At the r2SCAN level, Au10 Bi1 La1 (Pmmm) shows a La-site V$_{zz}$ of 9.85 ×10²¹ V/m², an asymmetry parameter of the electric field gradient at La of 0.14, a modulus of the lanthanum nuclear quadrupole coupling e²Qq/h of 49.1 MHz, a highest ν$_{NQR}$(La) of 10.5 MHz, a Bi-site V$_{zz}$ of -25.1 ×10²¹ V/m² and an asymmetry parameter of the electric field gradient at Bi of 0.10.

According to r2SCAN, Fe2 La3 Sn7 (Cmmm) has a Fe-site V$_{zz}$ of 2.76 ×10²¹ V/m² and an asymmetry parameter of the electric field gradient at Fe of 0.50.

At the r2SCAN level, S3 Ta2 (P6$_3$22) shows a S-site V$_{zz}$ of 2.01 ×10²¹ V/m², an asymmetry parameter of the electric field gradient at S of 0.38, a modulus of the sulfur nuclear quadrupole coupling e²Qq/h of 3.38 MHz and a highest ν$_{NQR}$(S) of 1.73 MHz.

According to r2SCAN, Pt6 Y5 Zr1 (Immm) has a Zr-site V$_{zz}$ of -0.76 ×10²¹ V/m², an asymmetry parameter of the electric field gradient at Zr of 0.68, a modulus of the zirconium nuclear quadrupole coupling e²Qq/h of 3.24 MHz and a highest ν$_{NQR}$(Zr) of 0.904 MHz.

According to r2SCAN, Y3Sn2 (P4/mbm) has a Sn-site V$_{zz}$ of 14.9 ×10²¹ V/m² and an asymmetry parameter of the electric field gradient at Sn of 0.21.

According to r2SCAN, Nb2 Pt9 Zn1 (P4/mmm) has a Nb-site V$_{zz}$ of 1.01 ×10²¹ V/m², an asymmetry parameter of the electric field gradient at Nb of 0.00, a modulus of the niobium nuclear quadrupole coupling e²Qq/h of 7.81 MHz, a highest ν$_{NQR}$(Nb) of 1.30 MHz, a Zn-site V$_{zz}$ of 1.15 ×10²¹ V/m² and an asymmetry parameter of the electric field gradient at Zn of 0.00.

At the r2SCAN level, Rh2 Sb1 Y5 (I4/mcm) shows a Rh-site V$_{zz}$ of 4.42 ×10²¹ V/m², an asymmetry parameter of the electric field gradient at Rh of 0.87, a Sb-site V$_{zz}$ of -0.70 ×10²¹ V/m², an asymmetry parameter of the electric field gradient at Sb of 0.00, a modulus of the antimony nuclear quadrupole coupling e²Qq/h of 9.24 MHz and a highest ν$_{NQR}$(Sb) of 2.77 MHz.

At the r²SCAN+rVV10 level, C$_{12}$H$_{16}$BrFN$_2$Pd (P-1) shows a Br-site V$_{zz}$ of 25.1 ×10²¹ V/m², an asymmetry parameter of the electric field gradient at Br of 0.24, a modulus of the bromine nuclear quadrupole coupling e²Qq/h of 187 MHz, a highest ν$_{NQR}$(Br) of 94.6 MHz, a F-site V$_{zz}$ of 27.1 ×10²¹ V/m² and an asymmetry parameter of the electric field gradient at F of 0.14.

At the r²SCAN+U level, Ba2Nb3WO12 (R-3m) shows a Ba-site V$_{zz}$ of -1.89 ×10²¹ V/m², an asymmetry parameter of the electric field gradient at Ba of 0.00, a modulus of the barium nuclear quadrupole coupling e²Qq/h of 10.8 MHz, a highest ν$_{NQR}$(Ba) of 5.39 MHz, a Nb-site V$_{zz}$ of -4.69 ×10²¹ V/m² and an asymmetry parameter of the electric field gradient at Nb of 0.01.

At the r2SCAN level, O6 Pt1 Rh1 Sb1 (P-31c) shows a Rh-site V$_{zz}$ of -3.52 ×10²¹ V/m², an asymmetry parameter of the electric field gradient at Rh of 0.00, a Sb-site V$_{zz}$ of 5.79 ×10²¹ V/m², an asymmetry parameter of the electric field gradient at Sb of 0.00, a modulus of the antimony nuclear quadrupole coupling e²Qq/h of 76.1 MHz and a highest ν$_{NQR}$(Sb) of 22.8 MHz.

According to r2SCAN, Ni8 Si2 Zn1 (C2/m) has a Zn-site V$_{zz}$ of -2.32 ×10²¹ V/m², an asymmetry parameter of the electric field gradient at Zn of 0.21, a modulus of the zinc nuclear quadrupole coupling e²Qq/h of 6.84 MHz, a highest ν$_{NQR}$(Zn) of 2.03 MHz, a Si-site V$_{zz}$ of 2.17 ×10²¹ V/m² and an asymmetry parameter of the electric field gradient at Si of 0.76.

At the r²SCAN+U level, Ag1 Cl6 Cu2 Ni1 (P-1) shows an Ag-site V$_{zz}$ of -1.73 ×10²¹ V/m², an asymmetry parameter of the electric field gradient at Ag of 0.98, a Cu-site V$_{zz}$ of 2.02 ×10²¹ V/m², an asymmetry parameter of the electric field gradient at Cu of 0.38, a modulus of the copper nuclear quadrupole coupling e²Qq/h of 10.7 MHz and a highest ν$_{NQR}$(Cu) of 5.49 MHz.

According to r²SCAN+rVV10, Ag1 Ca1 Sc1 Te3 (P2$_1$/m) has a Sc-site V$_{zz}$ of 0.77 ×10²¹ V/m², an asymmetry parameter of the electric field gradient at Sc of 0.98, a modulus of the scandium nuclear quadrupole coupling e²Qq/h of 4.09 MHz and a highest ν$_{NQR}$(Sc) of 0.785 MHz.

At the r2SCAN level, Ag1 Au2 Sn4 (C2/m) shows an Ag-site V$_{zz}$ of -4.74 ×10²¹ V/m² and an asymmetry parameter of the electric field gradient at Ag of 0.16.

At the r²SCAN+rVV10 level, Cl6 In1 Na1 Tl2 (P2$_1$/c) shows an In-site V$_{zz}$ of -0.40 ×10²¹ V/m², an asymmetry parameter of the electric field gradient at In of 0.84, a modulus of the indium nuclear quadrupole coupling e²Qq/h of 7.42 MHz and a highest ν$_{NQR}$(In) of 1.16 MHz.

According to r²SCAN+rVV10, Cl5 Nb1 P4 S10 (P-1) has a Nb-site V$_{zz}$ of -9.03 ×10²¹ V/m², an asymmetry parameter of the electric field gradient at Nb of 0.46, a modulus of the niobium nuclear quadrupole coupling e²Qq/h of 69.9 MHz and a highest ν$_{NQR}$(Nb) of 11.4 MHz.

According to r2SCAN, Ac2 C1 Fe2 Ge2 (C2/m) has an Ac-site V$_{zz}$ of -10.0 ×10²¹ V/m², an asymmetry parameter of the electric field gradient at Ac of 0.94, a Fe-site V$_{zz}$ of -4.48 ×10²¹ V/m², an asymmetry parameter of the electric field gradient at Fe of 0.50, a Ge-site V$_{zz}$ of 8.49 ×10²¹ V/m² and an asymmetry parameter of the electric field gradient at Ge of 0.79.

At the r2SCAN level, Fe4 Ge1 (I4/m) shows a Fe-site V$_{zz}$ of -3.69 ×10²¹ V/m², an asymmetry parameter of the electric field gradient at Fe of 0.79, a Ge-site V$_{zz}$ of 4.13 ×10²¹ V/m², an asymmetry parameter of the electric field gradient at Ge of 0.00, a modulus of the germanium nuclear quadrupole coupling e²Qq/h of 19.6 MHz and a highest ν$_{NQR}$(Ge) of 3.27 MHz.

According to r2SCAN, Cu2 Pd1 Sn1 (Pmmn) has a Cu-site V$_{zz}$ of 1.25 ×10²¹ V/m², an asymmetry parameter of the electric field gradient at Cu of 0.90, a modulus of the copper nuclear quadrupole coupling e²Qq/h of 6.64 MHz, a highest ν$_{NQR}$(Cu) of 3.74 MHz, a Pd-site V$_{zz}$ of -3.22 ×10²¹ V/m² and an asymmetry parameter of the electric field gradient at Pd of 0.34.

According to r2SCAN, Ag7 S3 Se1 (Cm) has a Se-site V$_{zz}$ of 6.87 ×10²¹ V/m² and an asymmetry parameter of the electric field gradient at Se of 0.24.

At the r2SCAN level, N1 Na3 (P6/mmm) shows a N-site V$_{zz}$ of 1.31 ×10²¹ V/m², an asymmetry parameter of the electric field gradient at N of 0.00, a modulus of the nitrogen nuclear quadrupole coupling e²Qq/h of 0.647 MHz and a highest ν$_{NQR}$(N) of 0.485 MHz.

According to r2SCAN, Cu1 Hf2 Sb3 (P-4m2) has a Hf-site V$_{zz}$ of -3.54 ×10²¹ V/m², an asymmetry parameter of the electric field gradient at Hf of 0.26, a modulus of the hafnium nuclear quadrupole coupling e²Qq/h of 288 MHz, a highest ν$_{NQR}$(Hf) of 61.3 MHz, a Cu-site V$_{zz}$ of 3.56 ×10²¹ V/m² and an asymmetry parameter of the electric field gradient at Cu of 0.00.

At the r2SCAN level, As1 Mn1 Rh2 (Immm) shows a Mn-site V$_{zz}$ of 3.69 ×10²¹ V/m², an asymmetry parameter of the electric field gradient at Mn of 0.60, a modulus of the manganese nuclear quadrupole coupling e²Qq/h of 29.5 MHz, a highest ν$_{NQR}$(Mn) of 8.33 MHz, a Rh-site V$_{zz}$ of -1.16 ×10²¹ V/m² and an asymmetry parameter of the electric field gradient at Rh of 0.02.

At the r²SCAN+rVV10 level, Au1 Te1 Y2 (Cmcm) shows a Te-site V$_{zz}$ of -4.53 ×10²¹ V/m² and an asymmetry parameter of the electric field gradient at Te of 0.47.